We ran ωB97X-D3(BJ) on gaseous Re(OH)3 (name: trihydroxorhenium) and found that its distance between the central Re atom and a coordinating O atom is 1.860 Å and its angle O-Re-O is 120 degrees.
When an O atom (bonded to 1 In, 1 Ga and 2 Zn at 1.94 to 2.19 Å) in amorphous In-Ga-Zn oxide (In:Ga:Zn = 3:1:2) (defect-free, quenched sample 2) is calculated with LAK on r2SCAN geometries (remark: such values missed their lab check; a learned potential made the glass), the C_Q (e²qQ/h) of ¹⁷O is -3.43 MHz.
We ran PBEsol + Boltzmann transport with a constant relaxation time on MoNiP [P-62m] (r2SCAN structure) (remark: the same calculation in r2SCAN missed its lab check on Hall coefficients for a constant mean free path) and found that its ordinary Hall coefficient R_0 at 295 K in a weak field parallel to a (negative for electron-like carriers) is -8.99 ×10⁻¹⁰ m³/C, its initial slope dρ_H/dB of the ordinary Hall resistivity at 295 K for B ∥ c (negative if electron-like) is -9.65 ×10⁻¹⁰ m³/C and its orientationally averaged weak-field ordinary Hall coefficient at 295 K is -9.21 ×10⁻¹⁰ m³/C.
We ran LAK + Landauer transport on the Σ41 (443)[1-10] symmetric tilt grain boundary in CsCl-type RuAl (remark: the same calculation in r2SCAN missed its lab check on pure metals' clean boundaries) and found that its Sharvin-corrected specific resistance is 1.44 fΩ m², its mean electron reflection probability is 66.5 % and its conductance per area from the Landauer formula is 0.4633 ×10¹⁵ S/m².
When an argon interstitial defect in α-SnO is calculated with r2SCAN+rVV10, the argon Bader net charge at a total defect charge of 0 is -0.10 e.
When a Zn atom (bonded to 4 O; to 5 O without the defect; 3.95 Å from the defect) at an O vacancy (charge +2; the missing O was bonded to 2 In and 2 Zn; nearest metals In at 1.8 Å, Zn at 2.2 Å, Zn at 2.5 Å, In at 2.9 Å and Zn at 3.2 Å) in indium zinc oxide (amorphous, 1 In per 5 Zn) is calculated with r²SCAN (remark: such values missed their lab check; a learned potential made the glass), the C_Q (e²qQ/h) of ⁶⁷Zn is 22.7 MHz and the EFG asymmetry parameter η is 0.77.
We ran ωB97M-V/SMD//B3LYP-D4 on the second transition state in the aqueous cleavage of the Si-O bond of SiH(OSiH3)2-OSiH3 (a cluster model of hydrogen silsesquioxane) by water (helped by H3PO4) (3 further explicit waters, etchant at 1 mol/L, associative path; at this point: Si-O breaks and 2 H transfers) and found that its Si-O WBO (bond to leaving group) is 0.47, its IAO-derived charge of the silicon center is 1.61 e and its IAO partial charge of the leaving oxygen atom is -0.98 e.
We ran LAK on r2SCAN geometries on InAs (F-43m) with Ge on 1.56% of the As sites (2.8×10²⁰ cm⁻³) (periodic array of neutral dopants, at the undoped r2SCAN+rVV10 lattice, no spin-orbit coupling) (remark: not checked against measurements) and found that its hole Fermi energy measured down from the top of the valence band is 0.104 eV and its energy difference between the conduction band edge and the Fermi level (E_c − E_F) is 0.651 eV.